DFT results

HSE gives GdY3COCl4 (space group #156) a calculated lowest direct bandgap of 0.31 eV.